[r2SCAN] Ag3B2 (space group P-1): ΔHf = 0.1 eV atom⁻¹
[r2SCAN] VP (space group I41md): ΔHf = -0.9 eV atom⁻¹; vs expt.: VP (P63/mmc): formation enthalpy = -255.2 kJ/mol (298 K, relative to red phosphorus)
[r2SCAN] divanadium nitride (space group P3̄m1, #164): ΔHf = -1.0 eV atom⁻¹; vs expt.: V2N (P-31m): formation enthalpy = -0.9138 eV/atom (298 K)
[HSE06] Mn2F5 (space group P-1): ΔHf = -2.8 eV atom⁻¹
[PBEsol] Co₁₃Ni₁₀B₆ (space group Fm3̄m, #225): ΔHf = -0.2 eV atom⁻¹
[HSE06] Al₂VO₄ (space group I4̄2d, #122): ΔHf = -2.9 eV atom⁻¹
[r2SCAN+rVV10] MgCr₂ZrTe₅ (space group Cm, #8): ΔHf = -0.7 eV atom⁻¹
[r2SCAN] Y₂TaO₅ (space group C2/m, #12): ΔHf = -3.5 eV atom⁻¹
[r2SCAN+U] Ni2HfO4 (space group I41/amd): ΔHf = -2.3 eV atom⁻¹
[r2SCAN] Nb₂VN₃ (space group P6₃/mmc, #194): ΔHf = -1.3 eV atom⁻¹
[r2SCAN] YSc4N5 (space group I4/m): ΔHf = -2.1 eV atom⁻¹
[r2SCAN] Ba2GeO3 (space group P21/c): ΔHf = -2.5 eV atom⁻¹
[r2SCAN] SrGe₄ (space group R3̄m, #166): ΔHf = -0.3 eV atom⁻¹
[r2SCAN+rVV10] ordered In₀.₅Al₀.₅Se (space group I4/mcm, #140): ΔHf = -0.8 eV atom⁻¹
[r2SCAN] ScCr₂Zn (space group Pmma, #51): ΔHf = -0.1 eV atom⁻¹
[r2SCAN+U] Co₂MnSiO₆ (space group P2/c, #13): ΔHf = -1.8 eV atom⁻¹
[r2SCAN+rVV10] AlSi₂Bi (space group Pm, #6): ΔHf = 0.1 eV atom⁻¹
[r2SCAN] Y₂Ge₃N₄ (space group P4̄m2, #115): ΔHf = -0.8 eV atom⁻¹
[r2SCAN+rVV10] AuSnF₃ (space group P2₁/m, #11): ΔHf = -2.0 eV atom⁻¹
[HSE06+D3] ScSn₂SbS₆ (space group P1̄, #2): ΔHf = -0.8 eV atom⁻¹
[r2SCAN+rVV10] SrSn₂ (space group R3̄m, #166): ΔHf = -0.6 eV atom⁻¹
[r2SCAN] NbFeGe (space group P-62m): ΔHf = -0.3 eV atom⁻¹
[r2SCAN] InZr₂TiN₅ (space group Cmcm, #63): ΔHf = -1.3 eV atom⁻¹
[r2SCAN+U] PbV4O9 (space group P4/n): ΔHf = -2.3 eV atom⁻¹
[r2SCAN] Ge₂MoN₄ (space group P2₁/m, #11): ΔHf = -0.2 eV atom⁻¹
[r2SCAN+rVV10] yttrium carbodiimide (space group R3̄c, #167): ΔHf = -0.9 eV atom⁻¹
[r2SCAN+rVV10] Sn₂NbTe₆ (space group P1, #1): ΔHf = -0.2 eV atom⁻¹
[r2SCAN+rVV10] CuCoAuSe₃ (space group C2/m, #12): ΔHf = -0.1 eV atom⁻¹
[r2SCAN+U] Lu₂VO₅ (space group Pnma, #62): ΔHf = -3.4 eV atom⁻¹
[r2SCAN] Sc₂Si (space group R3̄, #148): ΔHf = -0.7 eV atom⁻¹
[r2SCAN] BeGeO₃ (space group R3̄c, #167): ΔHf = -2.2 eV atom⁻¹
[r2SCAN+rVV10] SmBiMoO5 (space group P4/mmm): ΔHf = -2.3 eV atom⁻¹